Calculated properties

With GGA-PBEsol, we obtain for orthorhombic BiFe$_{2}$SbO$_{8}$ [Immm] (+0.8% [100] uniaxial strain) a maximum local spin moment of 1.799 Bohr magnetons, a strain-induced change in total energy of 0.521 meV/atom and a uniaxial normal stress (compression negative) of 1.907 GPa.

With DFT-LDA, we obtain for tetragonal AuHf$_{5}$ [P4/mmm] an average DOS within approximately ±0.2 eV of the Fermi level of 1.077 states/eV per atom.

With r²SCAN, we obtain for ZnSiSb2 [I-42d] a formation energy per atom of 0.0 eV atom⁻¹.

With r²SCAN, we obtain for Pb4Sn2S2TeSe3 [C2] a mean interatomic distance between selenium and its 6 nearest neighbouring atoms of 3.091 Å and a mean interatomic distance between tellurium and its 6 nearest neighbouring atoms of 3.182 Å.